Ni2CrTaO6 [R3, rhombohedral] by AM05 → maximum site-projected spin moment 2.651 μB
Sn2Te2Se [Cmc21, orthorhombic] by SG4 → formation enthalpy -0.28 eV/atom
VMo4Sn [Cmmm, orthorhombic] by PET-OMat-S (machine-learned potential) → volume per atom 16.1 Å³/atom
β1-K2UF6 by HSE06 hybrid DFT → theoretical energy gap 3.53 eV